With ωB97M-V/SMD//B3LYP-D4 with 12 explicit outer waters, we obtain for [Au(NH3)4]³⁺ dissolved in water (singlet, square-planar structure) a sum of IAO charges on the outer-shell water molecules of 0.53 e.
With ωB97M-V/SMD//B3LYP-D4 with 12 explicit outer waters, we obtain for aqueous [Ni(CH5N)(H2O)5]²⁺ (octahedral, triplet, ligand bound by 1 amine N; ligand, in any protonation state: methylamine) a sum of IAO charges on the outer-shell water molecules of 0.43 e.